Computed values

Formula; Space group; Case; Theory; Remark; Result
hafnium disilicide; Cmcm; free-standing [001] nanowire (d = 0.41 nm), 3 atoms per unit cell, composition HfSi2; RPBE on rescaled r2SCAN geometries; "functionals differ widely on its moments; another spin state competes"; density of states at the Fermi level 1.38 states/(eV atom)
trimolybdenum silicide; Pm-3n; free-standing [100] nanowire (d = 0.78 nm), 16 atoms per unit cell, composition Mo12Si4; DFT-r2SCAN; magnetic here, unlike the bulk, perhaps spuriously; density of states at the Fermi level 0.568 states/(eV atom)
Ta; Im-3m; randomly placed Zn atoms on Ta sites, 12.0 per 100 lattice sites; r2SCAN on PBEsol geometries; -; density of states at the Fermi level 0.97 states/(eV atom)
ruthenium aluminide; Pm-3m; random distribution of Ta on the Al sublattice, defect-to-lattice-site ratio 11.8:100, corresponding to 24% of the aluminum positions; r2SCAN on PBEsol geometries; -; density of states at the Fermi level 0.50 states/(eV atom)
WC; P-6m2; free-standing 0.71 nm thick (0001) film, 5 atomic layers, both faces W-terminated, with 6.8 F atoms/nm² adsorbed in an ordered layer on the top face; PBEsol on rescaled r2SCAN geometries; -; density of states at the Fermi level (per atom of the conductor) 0.480 states/(eV atom)
osmium monosilicide; Pm-3m; free-standing [100] nanowire (d = 0.47 nm), 4 atoms per unit cell, composition Os2Si2; DFT-r2SCAN; "magnetic here, unlike the bulk, perhaps spuriously; another spin state competes"; density of states at the Fermi level 0.596 states/(eV atom)
dimolybdenum nitride; I4_1/amd; free-standing [100] nanowire (d = 0.93 nm), 24 atoms per unit cell, composition Mo16N8; PBEsol on rescaled r2SCAN geometries; -; density of states at the Fermi level 0.586 states/(eV atom)
PtAl; P2_13; free-standing [100] nanowire (d = 2.1 nm), 116 atoms per unit cell, composition Al58Pt58; DFT-r2SCAN; -; density of states at the Fermi level 0.339 states/(eV atom)
PtAl2; Fm-3m; randomly placed Pt atoms on Al sites, 5.8 per 100 lattice sites, or 9% of the Al sites; DFT-PBEsol; -; density of states at the Fermi level 0.42 states/(eV atom)
palladium monosilicide; Pnma; isolated 1.12 nm thick (100) slab, 16 atomic layers thick, Si surface and Pd subsurface layers on each side, 0.97 Å apart before relaxation; PBEsol + non-self-consistent spin-orbit coupling on rescaled r2SCAN geometries; -; density of states at the Fermi level 0.334 states/(eV atom)
tantalum carbide; Fm-3m; isolated 1.12 nm thick (100) slab, 5-atomic-layer-thick film; PBEsol + non-self-consistent spin-orbit coupling on rescaled r2SCAN geometries; -; density of states at the Fermi level 0.329 states/(eV atom)
scandium trialuminide; Pm-3m; random distribution of Mg on the Al sublattice, defect-to-lattice-site ratio 2.9:100, corresponding to 4% of the aluminum positions; LDA on PBEsol geometries; -; density of states at the Fermi level 0.32 states/(eV atom)
ruthenium; P6_3/mmc; random distribution of Pd on the Ru sublattice, defect-to-lattice-site ratio 12.0:100; LDA on PBEsol geometries; -; density of states at the Fermi level 0.84 states/(eV atom)
rhodium; Fm-3m; isolated 1.14 nm thick (100) slab, 6-atomic-layer slab, ordered Cl adsorption on the top side at a coverage of 6.9 × 10¹⁴ atoms/cm²; RPBE on rescaled r2SCAN geometries; functionals differ widely on its moments; density of states at the Fermi level (per atom of the conductor) 1.66 states/(eV atom)
titanium aluminide; P4/mmm; free-standing [100] nanowire (d = 1.01 nm), indices of the four-atom cell, 20 atoms per repeat, Al10Ti10; RPBE on rescaled r2SCAN geometries; -; density of states at the Fermi level 1.04 states/(eV atom)
copper; Fm-3m; random distribution of Sb on the Cu sublattice, defect-to-lattice-site ratio 2.9:100; LDA on PBEsol geometries; -; density of states at the Fermi level 0.29 states/(eV atom)